A Cl atom (bonded to Mo) of intact adsorbed MoCl5 on clean Ru(0001) surface (coverage 0.99 per nm²) was studied in RPBE ΔSCF on r2SCAN+rVV10 geometries (remark: its lab check passed, but had no case like this; a charge-transfer final state, so the main line may lie higher), where its core-level Cl 2p3/2 binding energy (from the Fermi level, calibrated to one measured line) equals 197.33 eV.
splitting of CCH2CH2CCCH2CHC* into CCH2CH2C* and CCH2CHC* on the (211) face of iridium with preadsorbed oxygen at 3.7 × 10¹⁴ cm⁻² (1.09 nm² cell) was studied in optB88-vdW//rev-vdW-DF2 (remark: not checked against measurements; the layer rearranges into a higher form than its reference, and a lower one may exist), where its reaction energy (each species adsorbed separately) equals -0.39 eV.
The reaction O-H* + HfCpCl3 → O-Hf(C5H5)Cl2* + HCl (HfCpCl3 = trichloro(cyclopentadienyl)hafnium) on amorphous TiO2 with 4.1×10¹⁴ OH/cm² (1.46 nm² cell, gas at 10 Pa) was studied in transition-state theory on optB88-vdW//r2SCAN+rVV10 (remark: not checked against measurements; one patch of a glass that a learned potential made; with estimated vibrations), where its Arrhenius activation energy of desorption of the gaseous product (250 °C) equals 0.51 eV and its log10 of the rate constant of desorption of the gaseous product in s⁻¹ (250 °C) equals 11.1.
Within transition-state theory on RPBE with PBEsol's prefactor, a single Ru adatom on the Ta_0.75Ti_0.25 top layer of Ta(110) (remark: not checked against measurements; the added element's arrangement is assumed) is found to have a rate per path of hopping in the easiest direction (25 °C) of 4.2 s⁻¹, a rate per path of hopping in the easiest direction (100 °C) of 910 s⁻¹, a rate per path of hopping in the easiest direction (250 °C) of 420000 s⁻¹ and a rate per path of hopping in the easiest direction (400 °C) of 1.3e+07 s⁻¹.